Simulation summary

According to r2SCAN+rVV10, the reaction Si-H + H2 → Si-H + H2 of one molecule with one Si-H bond in hydrogenated amorphous silicon carbonitride (SiCN:H) with 39% H (modelled as Si36N22C28H54) (at one 1.5 Å bond picked as typical, with the attacked Si bonded to 1 H, 1 N and 2 C, and the leaving H to 1 Si, before the molecule comes) (remark: the glass is a bond-switching model) has a q$_{Bader}$(attacked Si) of 2.83 e and a net Bader charge on the departing H of -0.68 e. At the transition-state theory with Eckart tunneling on ωB97M-V//ωB97X-D3(BJ) level, the oxidative addition CuCl(g) + SiH$_{2}$Cl$_{2}$(g) → Cu(SiH$_{2}$Cl)Cl$_{2}$(g) (remark: this method missed its lab check on rates; needs a change of spin, so may be far slower; may be far slower at low pressure; a path in another spin may be far faster) shows a log10 of the triplet-channel high-pressure limiting rate coefficient in cm³ molecule⁻¹ s⁻¹ at 100 °C of -48.5, a log10 of the triplet-channel high-pressure limiting rate coefficient in cm³ molecule⁻¹ s⁻¹ at 200 °C of -41.0, a log10 of the triplet-channel high-pressure limiting rate coefficient in cm³ molecule⁻¹ s⁻¹ at 300 °C of -36.0 and a log10 of the triplet-channel high-pressure limiting rate coefficient in cm³ molecule⁻¹ s⁻¹ at 400 °C of -32.5. According to r2SCAN on r2SCAN+rVV10 geometries, reacted Br2 (split into 2 × Br (on Ru)) on bare (0001)-oriented ruthenium surface (surface coverage 0.99 nm⁻²) (remark: other products may be lower) has a Φ (with adsorbate) of 4.79 eV. According to HSE06 (partly with r2SCAN force constants) + T-matrix and Boltzmann transport, a Ce$_{\mathrm{C}}$ center in cubic diamond (carbon) (q = +2, without phonon-carrier scattering) (remark: the same calculation in r2SCAN missed its lab check on dopants that give free carriers; from a small supercell, whose images affect the defect strongly) has a defect concentration for a 10% reduction in lattice thermal conductivity at room temperature of 7.8e+17 per cm³ and a defect concentration for a 50% reduction in lattice thermal conductivity at room temperature of 1.2e+19 per cm³.